With rev-vdW-DF2, we obtain for the cleavage of one H atom from adsorbed CH₃NH to form CH₃N* and H* on the Sc/Si termination of ScSi(010) (axes chosen so that c < a < b) a d(N–H) at the transition state for the bond being cleaved of 1.57 angstrom, a magnitude of the imaginary frequency at the transition state in the rigid-slab approximation of 1150 cm⁻¹, a q_Bader(ads) at the TS of -1.25 e and a ZPVE correction to the forward barrier height of -0.21 eV.